We ran PBE+D3 on silicon dioxide (SiO2) (I4_1/amd) and found that its energy difference ΔE with respect to the P3221 phase is 84.98 meV atom⁻¹.